DFT results

formula & space group & theory & remark & energy of mixing from CaIn2Te4 and CaIn2S4 in the I422 structure [meV/atom] \\
\hline
CaIn2Te3S & C2 & DFT (r2SCAN) & doubtful: the cell and its end members may not have kept one structure & 32.41 \\